Calculated properties

When TaWNb<sub>2</sub>Si<sub>4</sub>P<sub>4</sub> in I4mm is calculated with RPA@r2SCAN, the TaNbSi<sub>2</sub>P<sub>2</sub>–WNbSi<sub>2</sub>P<sub>2</sub> mixing energy (P4mm endmembers as reference) is -5.909 meV atom⁻¹.
When Ta<sub>2</sub>W<sub>3</sub>C<sub>5</sub> in Amm2 is calculated with r2SCAN+D3(BJ), the density of electronic states g(E) within roughly 0.4 eV on either side of the Fermi level is 0.482 states/eV per atom.
We ran r2SCAN+rVV10 on a (11-20)-oriented surface of CoNiCu<sub>6</sub> in P3m1 (6.2 Å film) and found that its work function is 4.48 eV.
When a (110)-oriented surface of ordered In<sub>0.5</sub>Ga<sub>0.5</sub>As<sub>0.5</sub>Sb<sub>0.5</sub> in P222<sub>1</sub> (13.0 Å film) is calculated with HSE12+SOC, the theoretical E<sub>gap</sub> is 1.22 eV.
We ran DFT (PBEsol) on a (100)-oriented surface of Ti<sub>3</sub>PdAl<sub>2</sub> in Cmmm (9.5 Å film) and found that its surface energy is 2.02 J/m2.
When a (110)-oriented surface of RuNi<sub>4</sub>Al<sub>5</sub> in P4/mmm (8.3 Å film) is calculated with HSE06 hybrid DFT, the theoretical E<sub>gap</sub> is 0.00 eV.
We ran r2SCAN meta-GGA on a (111)-oriented surface of CmPd<sub>3</sub> in Pm-3m (4.7 Å film) (remark: not the ground state) and found that its work function is 3.88 eV.
When a (100)-oriented surface of Fe<sub>3</sub>Ir<sub>8</sub> in C2/m (8.1 Å film) is calculated with DFT (PBEsol), the total magnetic moment per atom is 0.74 μ_B/atom.
We ran HISS on a (110)-oriented surface of CaZnAs in C2/m (11.6 Å film) and found that its IP is 3.39 eV.
When a (0001)-oriented surface of D019 Co<sub>3</sub>Pt (6.1 Å film) is calculated with r2SCAN+rVV10, the theoretical E<sub>gap</sub> is 0.00 eV.
When Ti3Co2Si3 in Cmcm is calculated with MACE-MPA-0 (machine-learned potential), the G<sub>Hill</sub> is 87.04 GPa, the VRH-averaged elastic modulus E is 223.8 GPa, the highest Gamma-point phonon wavenumber of the calculated cell is 467.4 cm-1, the ν (Hill average) is 0.286, the polycrystalline longitudinal elastic wave velocity v<sub>l</sub> is 7.416 km s⁻¹ and the shear sound speed (polycrystalline) is 4.061 km s⁻¹.
When ordered Cd<sub>0.75</sub>Hg<sub>0.25</sub>Se<sub>0.25</sub>S<sub>0.75</sub> in Amm2 is calculated with DFT (PBEsol), the G<sub>Hill</sub> is 16.38 GPa, the VRH-averaged elastic modulus E is 44.96 GPa, the highest Gamma-point phonon wavenumber of the calculated cell is 285.4 cm-1, the Cd<sub>3</sub>HgS<sub>4</sub>–Cd<sub>3</sub>HgSe<sub>4</sub> mixing energy (Amm2 endmembers as reference) is 1.500 meV atom⁻¹, the ν (Hill average) is 0.372 and the polycrystalline longitudinal elastic wave velocity v<sub>l</sub> is 3.745 km s⁻¹.
We ran PBEsol+DMFT on a (010)-oriented surface of Ru<sub>3</sub>CoNi<sub>2</sub> in Cm (5.2 Å film) and found that its largest local d moment surviving at long times in the paramagnet is 1.035 μ_B, its largest unscreened (instantaneous) d-shell local moment is 1.717 μ_B and its mass enhancement m*/m is 1.804.
We ran HSE06+D3 on a freestanding sheet of ordered PtS<sub>0.5</sub>Se<sub>1.5</sub> in Pm (2 layers) and found that its theoretical E<sub>gap</sub> is 1.07 eV.
When a sheet of ZnMoF6 in C2/m (1 layer) is calculated with rVV10, the ΔH<sub>f</sub> is -2.39 eV per atom.
When Y<sub>3</sub>Cu<sub>2</sub>Zn<sub>4</sub> in C2/m is calculated with MACE-MPA-0 (machine-learned potential) (remark: without LO-TO splitting), the maximum zone-center phonon frequency (no LO-TO splitting) is 172 cm-1.
We ran TPSS on a (001)-oriented surface of cadmium telluride in Pnma (7.7 Å film) (remark: doubtful: it includes the strain energy of another functional's geometry) and found that its surface energy is 0.05 J/m2.
We ran r2SCAN meta-GGA on the Mg<sub>i</sub><sup>0</sup> defect in Ba<sub>2</sub>Mg<sub>2</sub>Sb<sub>3</sub> in P-1 (28-atom cell) and found that its theoretical largest energy gap near the Fermi level is 0.458 eV and its theoretical energy gap between occupied and unoccupied states is 0.458 eV.
We ran HSE06 hybrid DFT on a (001)-oriented surface of wolframite-type iron vanadate (4.8 Å film) (remark: not the ground state) and found that its IP is 8.81 eV.
When the Vac<sub>Pt</sub><sup>0</sup> defect (next to 8 Pt, 2 Sb and 2 Zn) in Pt<sub>6</sub>ZnSb in P4/mmm (32-atom cell, from the pure elements) is calculated with PET-OMAD-S (machine-learned potential), the formation enthalpy is 0.97 eV.
When a neutral Cl vacancy (site 2 of 2) in RbYTl2Cl6 in R3 (30-atom cell) is calculated with r2SCAN meta-GGA, the max. displacement of host atoms is 1.867 Å.
We ran PBEsol+DMFT on a neutral Hf-on-Zr antisite in HfZr2V2N5 in R-3m (40-atom cell) and found that its largest local d moment surviving at long times in the paramagnet is 1.971 μ_B and its largest unscreened (instantaneous) d-shell local moment is 2.432 μ_B.
When Cr substituting for Nb in Nb3Al2C in P4132 (8.33% Cr) is calculated with PBEsol0 (remark: doubtful: the moment doesn't fit the electron count, so bands are partly filled on this k-mesh), the theoretical energy gap between occupied and unoccupied states is 0.000 eV, the total spin magnetic moment of the cell is 1.25 μ_B and the largest local spin magnetic moment μ<sub>spin</sub> is 2.859 μ_B.
We ran HISS on Sb substituting for Nb in Zr3NbC2N2 in P-6m2 (1 in 4) and found that its density of electronic states g(E) within roughly 0.4 eV on either side of the Fermi level is 0.246 states/eV per atom.